Calculated properties

NbCrB4 (space group No. 191)
functional: r²SCAN
largest sphere-integrated spin magnetisation: 2.39 μ_B

CaMnIn2Cl6 (space group R-3)
functional: r²SCAN+U+rVV10
largest sphere-integrated spin magnetisation: 4.48 μ_B

TiCr3Ga2C2 (space group P3m1)
functional: r²SCAN
largest sphere-integrated spin magnetisation: 1.98 μ_B

BaRhPuO6 (space group No. 163)
functional: r²SCAN+U
largest sphere-integrated spin magnetisation: 1.56 μ_B

Ti2IrGa3 (space group No. 194)
functional: r²SCAN
largest sphere-integrated spin magnetisation: 0.49 μ_B

Sc3In2Al (space group No. 123)
functional: r²SCAN
largest sphere-integrated spin magnetisation: 0.42 μ_B

MnAl2WO8 (space group Cmmm)
functional: r²SCAN+U
largest sphere-integrated spin magnetisation: 2.58 μ_B

CrZn7 (space group Fm-3m)
functional: r²SCAN
largest sphere-integrated spin magnetisation: 3.15 μ_B

Sr2Cu2TeO6Br2 (space group P21/c)
functional: r²SCAN+U
largest sphere-integrated spin magnetisation: 0.68 μ_B
stabilization energy of the best altermagnetic state over the best competing magnetic state: -9.0 meV per magnetic atom

La2CoSn4 (space group No. 38)
functional: r²SCAN
largest sphere-integrated spin magnetisation: 1.32 μ_B

Rb2CeNpS6 (space group Fm-3m)
functional: r²SCAN+rVV10
largest sphere-integrated spin magnetisation: 1.58 μ_B

Y6CrTe2 (space group No. 189)
functional: r²SCAN+rVV10
largest sphere-integrated spin magnetisation: 3.50 μ_B